First-principles data

DFT-PBEsol gives the (110) surface of PdSe2 (space group Pa-3) (4.5 Å film) a γ_surf of 0.5 J/m².
r2SCAN+rVV10 predicts that a (010)-oriented surface of niobium(V) oxide (space group Pmmn) (12.9 Å thick) has a γ_surf of 0.9 J/m².
rSCAN gives a (112̄0)-oriented surface of Al₂PAs (space group R3m) (5.9 Å thick) (remark: doubtful: it includes the strain energy of another functional's geometry) a γ_surf of 1.0 J/m².
DFT-PBEsol gives a (001)-oriented surface of δ′-dititanium nitride (space group I4₁/amd) (6.6 Å thick) a γ_surf of 2.1 J/m².
MACE-MPA-0 (machine-learned potential) gives a (112̄0)-oriented surface of SrAs₂O₆ (space group P3̄1m) (9.8 Å thick) a γ_surf of 0.8 J/m².
DFT-PBE predicts that a (111)-oriented surface of rhodium metal (space group Fm3̄m) (6.5 Å thick) has a γ_surf of 2.0 J/m².
PET-OMat-S (machine-learned potential) predicts that a (112̄0)-oriented surface of Ga₂InPAs₂ (space group P3m1) (6.2 Å thick) has a γ_surf of 0.5 J/m².
DFT (LDA) gives a (100)-oriented surface of MnCaSi (space group P4/nmm) (7.9 Å thick) (remark: doubtful: it includes the strain energy of another functional's geometry) a γ_surf of 1.3 J/m².